Task: estimate the GGA-PBE result for Zn3InAlO6 (R3m) (+1.5% uniaxial strain along [11-20], other dimensions held).
Answer: m_h* (harmonic average over directions) 1.047 m_0, ΔE vs. the undeformed cell 1.597 meV atom⁻¹ and stress along the uniaxial loading direction (positive for tension) 3.168 GPa

Q: What does GGA-PBEsol give for the barium lead zirconium oxide BaPbZr2O6 (Pmm2, no. 25) (remark: doubtful)?
A: The m_h* (harmonic average over directions) is 1.696 m_0.

Task: estimate the GGA-PBEsol result for ordered ScIn0.5Ga0.5O3 (R3, no. 146) (ε_[1-100] = -1.5%, uniaxial).
Answer: m_h* (harmonic average over directions) 1.683 m_0, ΔE vs. the undeformed cell 1.657 meV atom⁻¹ and stress along the uniaxial loading direction (positive for tension) -3.131 GPa

Q: What does GGA-PBEsol give for Sr3GeTe (P3m1, no. 156) (remark: doubtful)?
A: The m_h* (harmonic average over directions) is 0.579 m_0.

Q: What does r²SCAN give for InGaAlAs3 (P3m1)?
A: The m_h* (harmonic average over directions) is 0.141 m_0.

Task: estimate the rev-vdW-DF2 result for Na3HF2 (C2/m, no. 12) (remark: doubtful).
Answer: m_h* (harmonic average over directions) 3.046 m_0

Q: What does mBJ give for perovskite magnesium metagermanate (Pnma, no. 62) (ε_[001] = +1.5%, uniaxial)?
A: The m_h* (harmonic average over directions) is 1.764 m_0.

Task: estimate the r²SCAN+rVV10 result for SnCO4 (Cc) (remark: doubtful).
Answer: m_h* (harmonic average over directions) 5.359 m_0

Task: estimate the r²SCAN result for the scandium indium aluminum nitride Sc3InAl2N6 (Cm, no. 8) (remark: doubtful).
Answer: m_h* (harmonic average over directions) 1.799 m_0

Task: estimate the r²SCAN result for ordered Y3Sc0.5In0.5N4 (C2/m, no. 12) (ε_[100] = +4.5%, uniaxial).
Answer: m_h* (harmonic average over directions) 0.538 m_0, ΔE vs. the undeformed cell 26.91 meV atom⁻¹ and stress along the uniaxial loading direction (positive for tension) 13.95 GPa

Q: What does r²SCAN give for Zr3Ge3N8 (R3, no. 146) (-1% equibiaxial strain in (0001)) (remark: doubtful)?
A: The m_h* (harmonic average over directions) is 2.285 m_0.

Q: What does GGA-PBE give for ordered Mg0.6Cd0.4O (I4/mmm, no. 139) (-1.2% equibiaxial strain in (100)) (remark: doubtful)?
A: The m_h* (harmonic average over directions) is 0.682 m_0.

Task: estimate the DFT-LDA result for Pb2ZrTiO6 (P4/mmm).
Answer: m_h* (harmonic average over directions) 0.419 m_0

Q: What does LAK give for Mg7S6Se (Imm2, no. 44)?
A: The m_h* (harmonic average over directions) is 0.913 m_0.

Task: estimate the GGA-PBE result for ordered In0.75Ga0.25P (Cm, no. 8) (+1% biaxial strain parallel to (100), zero out-of-plane strain).
Answer: m_h* (harmonic average over directions) 0.120 m_0, ΔE vs. the undeformed cell 2.244 meV atom⁻¹ and mean in-plane normal stress in the tension-positive convention 1.460 GPa

Q: What does r²SCAN give for the sodium lithium sulfide Na5LiS6 (Amm2, no. 38) (-2.25% biaxial strain parallel to (001), zero out-of-plane strain)?
A: The m_h* (harmonic average over directions) is 0.907 m_0, the ΔE vs. the undeformed cell is 5.272 meV atom⁻¹ and the mean in-plane normal stress in the tension-positive convention is -1.852 GPa.